Simulation summary

Q: What does rev-vdW-DF2 on r2SCAN+rVV10 geometries give for the reaction Si-O + NH3 → Si-NH2 + H-O of one molecule with one Si-O bond in amorphous Si2N2O (at one 1.61 Å bond picked as typical, with the attacked Si bonded to 1 O and 3 N, and the leaving O to 2 Si at an angle of 163° to the bond) (remark: not checked against measurements; a learned potential made the glass; other bonds change too)?
A: The energy of the molecule beside the bond before it reacts (relative to the free gas and the empty glass) is -0.60 eV.

Task: estimate the rev-vdW-DF2 on r2SCAN+rVV10 geometries result for the reaction Si-CH3 + H2S → Si-SH + CH4 of one molecule with one Si-CH3 bond in amorphous SiCN:H dielectric whose H atomic fraction is 39% (represented by Si36N22C28H54) (at one 1.85 Å bond picked as typical, with the attacked Si bonded to 1 H, 2 N and 1 C, and the leaving C to 3 H and 1 Si at angles of 110°, 111° and 111° to the bond) (remark: not checked against measurements; the glass is a bond-switching model).
Answer: energy of the molecule beside the bond before it reacts (relative to the free gas and the empty glass) -0.48 eV

Q: What does r2SCAN+rVV10 give for the reaction Si-C + NH3 → Si-NH2 + H-C of one molecule with one Si-C bond in amorphous hydrogenated silicon carbide (a-SiC:H) containing 42 at.% hydrogen (Si40C44H60 model) (at one 1.88 Å bond picked as typical, with the attacked Si bonded to 4 C, and the leaving C to 2 H and 2 Si at angles of 107°, 108° and 111° to the bond) (remark: not checked against measurements; the glass is a bond-switching model)?
A: The energy of the molecule beside the bond before it reacts (relative to the free gas and the empty glass) is -0.37 eV.

Task: estimate the rev-vdW-DF2 on r2SCAN+rVV10 geometries result for the reaction Si-N + HF → Si-F + H-N of one molecule with one Si-N bond in Si40O40N18C10H14 model of amorphous SiOCN with 11 at.% hydrogen (at one 1.73 Å bond picked for a low transition state, with the attacked Si bonded to 2 O, 1 N and 1 C, and the leaving N to 3 Si at angles of 107° and 135° to the bond) (remark: not checked against measurements; the glass is a bond-switching model).
Answer: energy of the molecule beside the bond before it reacts (relative to the free gas and the empty glass) -0.55 eV

Q: What does r2SCAN on r2SCAN+rVV10 geometries give for the reaction Si-F + HBr → Si-Br + HF of one molecule with one Si-F bond in fluorosilicate glass (SiOF) with 7% F (modelled as Si36F8O68) (at one 1.59 Å bond picked for a low transition state, with the attacked Si bonded to 1 F and 3 O, and the leaving F to 1 Si) (remark: not checked against measurements; the glass is a bond-switching model)?
A: The energy of the molecule beside the bond before it reacts (relative to the free gas and the empty glass) is 0.06 eV.

Q: What does rev-vdW-DF2 on r2SCAN+rVV10 geometries give for the reaction Si-C + HCl → Si-Cl + H-C of one molecule with one Si-C bond in hybrid organosilica glass (SiCOH) with CH2 substituted for one in four bridging oxygens (simulation cell Si32C16O48H32) (at one 1.85 Å bond picked as typical, with the attacked Si bonded to 2 O and 2 C, and the leaving C to 2 H and 2 Si at angles of 110°, 110° and 111° to the bond) (remark: not checked against measurements; the glass is a bond-switching model)?
A: The energy of the molecule beside the bond before it reacts (relative to the free gas and the empty glass) is -0.51 eV.

Task: estimate the PBE0-D3(BJ) on r2SCAN+rVV10 geometries result for the reaction Si-Si + H2O → Si-OH + H-Si of one molecule with one Si-Si bond in Si40O70 model of amorphous SiOₓ with x = 1.75 (at one 2.35 Å bond picked for a low product and as typical, with the attacked Si bonded to 3 O and 1 Si, and the leaving Si to 3 O and 1 Si at angles of 102°, 103° and 132° to the bond) (remark: not checked against measurements; the glass is a bond-switching model).
Answer: energy of the molecule beside the bond before it reacts (relative to the free gas and the empty glass) -0.53 eV

Task: estimate the r2SCAN+rVV10 result for the reaction Si-N + HF → Si-F + H-N of one molecule with one Si-N bond in Si4O5N2 in the amorphous state (at one 1.62 Å bond picked for a low transition state, with the attacked Si bonded to 4 N, and the leaving N to 2 Si at an angle of 142° to the bond) (remark: not checked against measurements; a learned potential made the glass).
Answer: energy of the molecule beside the bond before it reacts (relative to the free gas and the empty glass) -0.58 eV

Q: What does PBE0-D3(BJ) on r2SCAN+rVV10 geometries give for the reaction Si-Si + HF → Si-F + H-Si of one molecule with one Si-Si bond in Si44O66 model of amorphous SiOₓ with x = 1.5 (at one 2.42 Å bond picked for a low transition state, with the attacked Si bonded to 2 O and 2 Si, and the leaving Si to 2 O and 2 Si at angles of 101°, 105° and 125° to the bond) (remark: not checked against measurements; the glass is a bond-switching model)?
A: The energy of the molecule beside the bond before it reacts (relative to the free gas and the empty glass) is -0.34 eV.

Q: What does r2SCAN on r2SCAN+rVV10 geometries give for the reaction P=O + HF → P(F)-OH of one molecule with one P=O bond in P2O5-SiO2 glass with an atomic ratio Si:P of 8:1 (model composition Si32P4O74) (at one 1.46 Å bond picked for a low transition state, with the attacked P bonded to 4 O, and the double bond's O to 1 P) (remark: not checked against measurements; the glass is a bond-switching model)?
A: The energy of the molecule beside the bond before it reacts (relative to the free gas and the empty glass) is -0.48 eV.

Task: estimate the r2SCAN+rVV10 result for the reaction Si-O + HF → Si-F + H-O of one molecule with one Si-O bond in compacted amorphous SiO2 (at one 1.63 Å bond picked as typical, with the attacked Si bonded to 4 O, and the leaving O to 2 Si at an angle of 148° to the bond) (remark: not checked against measurements; the glass is a bond-switching model).
Answer: energy of the molecule beside the bond before it reacts (relative to the free gas and the empty glass) 0.63 eV

Q: What does PBE0-D3(BJ) on r2SCAN+rVV10 geometries give for the reaction Si-O + HCl → Si-Cl + H-O of one molecule with one Si-O bond in a-SiO2 (1 OH per 6 Si, Si36O75H6 supercell) (at one 1.59 Å bond picked as typical, with the attacked Si bonded to 4 O, and the leaving O to 2 Si at an angle of 172° to the bond) (remark: not checked against measurements; the glass is a bond-switching model)?
A: The energy of the molecule beside the bond before it reacts (relative to the free gas and the empty glass) is 0.19 eV.

Q: What does r2SCAN+rVV10 give for the reaction Si-O + HCl → Si-Cl + H-O of one molecule with one Si-O bond in carbon-doped oxide (SiCOH) with one CH3 per Si (amorphous Si22C22O33H66 model) (at one 1.64 Å bond picked for a low transition state, with the attacked Si bonded to O at 1.61, O at 1.64, O at 1.64 and C at 1.84 Å, and the leaving O to 2 Si at an angle of 127° to the bond) (remark: not checked against measurements; the glass is a bond-switching model)?
A: The energy of the molecule beside the bond before it reacts (relative to the free gas and the empty glass) is -0.49 eV.

Task: estimate the PBE0-D3(BJ) on r2SCAN+rVV10 geometries result for the reaction Si-O + H2O → Si-OH + H-O of one molecule with one Si-O bond in amorphous Al2SiO5 (at one 1.61 Å bond picked as typical, with the attacked Si bonded to 4 O, and the leaving O to 2 Si at an angle of 144° to the bond) (remark: not checked against measurements; a learned potential made the glass; other bonds change too; the search is unsure in glasses with a metal).
Answer: energy of the molecule beside the bond before it reacts (relative to the free gas and the empty glass) -1.32 eV

Task: estimate the PBE0-D3(BJ) on r2SCAN+rVV10 geometries result for the reaction B-N + NH3 → B-NH2 + H-N of one molecule with one B-N bond in Si28B24N54C8H10 model of amorphous SiBCN with 8 at.% hydrogen (at one 1.48 Å bond picked for a low transition state, with the attacked B bonded to 2 N and 1 C, and the leaving N to 2 B and 1 Si at angles of 102° and 112° to the bond) (remark: not checked against measurements; the glass is a bond-switching model; this glass's gap and easiest reactions may be those of defects).
Answer: energy of the molecule beside the bond before it reacts (relative to the free gas and the empty glass) -0.59 eV

Q: What does r2SCAN+rVV10 give for the reaction Si-N + NH3 → Si-NH2 + H-N of one molecule with one Si-N bond in hydrogenated amorphous silicon nitride (SiN:H) with 20% H (modelled as Si44N62H26) (at one 1.71 Å bond picked as typical, with the attacked Si bonded to 4 N, and the leaving N to 3 Si at angles of 111° and 131° to the bond) (remark: not checked against measurements; the glass is a bond-switching model)?
A: The energy of the molecule beside the bond before it reacts (relative to the free gas and the empty glass) is 1.00 eV.

Task: estimate the r2SCAN on r2SCAN+rVV10 geometries result for the reaction Ta-O + NH3 → Ta-NH2 + H-O of one molecule with one Ta-O bond in Ta2O5 in the amorphous state (at one 2.13 Å bond picked as typical, with the attacked Ta bonded to 6 O, and the leaving O to 3 Ta at angles of 98° and 147° to the bond) (remark: not checked against measurements; a learned potential made the glass; the search is unsure in glasses with a metal).
Answer: energy of the molecule beside the bond before it reacts (relative to the free gas and the empty glass) 0.44 eV

Q: What does r2SCAN+rVV10 give for the reaction Si-N + HF → Si-F + H-N of one molecule with one Si-N bond in amorphous Si3N4 (at one 1.66 Å bond picked for a low transition state, with the attacked Si bonded to 4 N, and the leaving N to 3 Si at angles of 113° and 121° to the bond) (remark: not checked against measurements; a learned potential made the glass)?
A: The energy of the molecule beside the bond before it reacts (relative to the free gas and the empty glass) is -0.64 eV.

Q: What does r2SCAN+rVV10 give for the reaction Si-O + H2O → Si-OH + H-O of one molecule with one Si-O bond in methylated silica glass (SiCOH) with three Si atoms for every two methyl groups (simulation cell Si27C18O45H54) (at one 1.61 Å bond picked for a low transition state, with the attacked Si bonded to 4 O, and the leaving O to 2 Si at an angle of 133° to the bond) (remark: not checked against measurements; the glass is a bond-switching model)?
A: The energy of the molecule beside the bond before it reacts (relative to the free gas and the empty glass) is -0.25 eV.

Task: estimate the PBE0-D3(BJ) on r2SCAN+rVV10 geometries result for the reaction B-O + H2 → B-H + H-O of one molecule with one B-O bond in borophosphosilicate glass with a 3:2:14 molar ratio of boron to phosphorus to silicon (model composition Si28B6P4O75) (at one 1.37 Å bond picked for a low transition state, with the attacked B bonded to 3 O, and the leaving O to 1 B and 1 Si at an angle of 129° to the bond) (remark: not checked against measurements; the glass is a bond-switching model).
Answer: energy of the molecule beside the bond before it reacts (relative to the free gas and the empty glass) 0.36 eV

Q: What does r2SCAN on r2SCAN+rVV10 geometries give for the reaction La-O + H2O → La-OH + H-O of one molecule with one La-O bond in La2Si2O7 in the amorphous state (at one 2.51 Å bond picked as typical, with the attacked La bonded to 7 O, and the leaving O to 1 Si and 2 La at angles of 97° and 136° to the bond) (remark: not checked against measurements; a learned potential made the glass; other bonds change too; the search is unsure in glasses with a metal)?
A: The energy of the molecule beside the bond before it reacts (relative to the free gas and the empty glass) is -0.06 eV.

Task: estimate the rev-vdW-DF2 on r2SCAN+rVV10 geometries result for the reaction Si-O + HF → Si-F + H-O of one molecule with one Si-O bond in amorphous Zn2SiO4 (at one 1.6 Å bond picked for a low transition state, with the attacked Si bonded to 4 O, and the leaving O to 1 Si and 1 Zn at an angle of 109° to the bond) (remark: not checked against measurements; a learned potential made the glass; other bonds change too; the search is unsure in glasses with a metal; the molecule is no longer intact at the start).
Answer: energy of the molecule beside the bond before it reacts (relative to the free gas and the empty glass) -0.89 eV

Task: estimate the PBE0-D3(BJ) on r2SCAN+rVV10 geometries result for the reaction Si-N + H2O → Si-OH + H-N of one molecule with one Si-N bond in Hf2Si2O5N2 in the amorphous state (at one 1.69 Å bond picked as typical, with the attacked Si bonded to 3 O and 1 N, and the leaving N to 2 Si and 1 Hf at angles of 121° and 139° to the bond) (remark: not checked against measurements; a learned potential made the glass; other bonds change too; the search is unsure in glasses with a metal).
Answer: energy of the molecule beside the bond before it reacts (relative to the free gas and the empty glass) -0.26 eV

Q: What does r2SCAN+rVV10 give for the reaction Si-Si + H2 → Si-H + H-Si of one molecule with one Si-Si bond in a-Si:H with 10 at.% H (H12Si108 model) (at one 2.33 Å bond picked as typical, with the attacked Si bonded to 4 Si, and the leaving Si to 4 Si at angles of 89°, 111° and 134° to the bond) (remark: not checked against measurements; a learned potential made the glass; some cells of the glass have a lower form)?
A: The energy of the molecule beside the bond before it reacts (relative to the free gas and the empty glass) is -0.13 eV.

Q: What does rev-vdW-DF2 on r2SCAN+rVV10 geometries give for the reaction Si-N + H2O → Si-OH + H-N of one molecule with one Si-N bond in silicon-rich amorphous SiN:H network in which H makes up 13% of the atoms (Si52N56H16 cell) (at one 1.78 Å bond picked for a low transition state, with the attacked Si bonded to 3 N and 1 Si, and the leaving N to 3 Si at angles of 103° and 113° to the bond) (remark: not checked against measurements; the glass is a bond-switching model)?
A: The energy of the molecule beside the bond before it reacts (relative to the free gas and the empty glass) is -0.54 eV.

Task: estimate the rev-vdW-DF2 on r2SCAN+rVV10 geometries result for the reaction La-O + NH3 → La-NH2 + H-O of one molecule with one La-O bond in LaAlO3 in the amorphous state (at one 2.28 Å bond picked for a low transition state, with the attacked La bonded to 6 O, and the leaving O to 3 La at angles of 103° and 114° to the bond) (remark: not checked against measurements; a learned potential made the glass; other bonds change too; the search is unsure in glasses with a metal).
Answer: energy of the molecule beside the bond before it reacts (relative to the free gas and the empty glass) -0.72 eV

Q: What does r2SCAN+rVV10 give for the reaction Si-O + H2O → Si-OH + H-O of one molecule with one Si-O bond in borosilicate glass (BSG) with 4 B atoms per 15 Si atoms (Si30B8O72 cell) (at one 1.62 Å bond picked as typical, with the attacked Si bonded to 4 O, and the leaving O to 2 Si at an angle of 136° to the bond) (remark: not checked against measurements; the glass is a bond-switching model)?
A: The energy of the molecule beside the bond before it reacts (relative to the free gas and the empty glass) is -0.09 eV.

Q: What does r2SCAN+rVV10 give for the reaction Na-O + H2O → Na-OH + H-O of one molecule with one Na-O bond in Na2Si2O5 in the amorphous state (at one 2.48 Å bond picked for a low transition state, with the attacked Na bonded to 4 O, and the leaving O to 1 Si and 3 Na at angles of 96°, 120° and 121° to the bond) (remark: not checked against measurements; a learned potential made the glass; other bonds change too; the search is unsure in glasses with a metal; includes a lasting rearrangement of the glass)?
A: The energy of the molecule beside the bond before it reacts (relative to the free gas and the empty glass) is -1.26 eV.

Q: What does rev-vdW-DF2 on r2SCAN+rVV10 geometries give for the reaction Si-C + HF → Si-F + H-C of one molecule with one Si-C bond in amorphous SiCN:H dielectric whose H atomic fraction is 21% (represented by Si46N32C26H28) (at one 2.03 Å bond picked for a low transition state, with the attacked Si bonded to 2 N and 2 C, and the leaving C to 4 Si at angles of 112°, 121° and 131° to the bond) (remark: not checked against measurements; the glass is a bond-switching model; this glass's gap and easiest reactions may be those of defects)?
A: The energy of the molecule beside the bond before it reacts (relative to the free gas and the empty glass) is 0.00 eV.

Q: What does r2SCAN+rVV10 give for the reaction Si-O + H2 → Si-H + H-O of one molecule with one Si-O bond in carbon-doped oxide (SiCOH) with one CH3 for every three Si (amorphous Si30C10O55H30 model) (at one 1.62 Å bond picked for a low transition state, with the attacked Si bonded to 4 O, and the leaving O to 2 Si at an angle of 122° to the bond) (remark: not checked against measurements; the glass is a bond-switching model)?
A: The energy of the molecule beside the bond before it reacts (relative to the free gas and the empty glass) is -0.09 eV.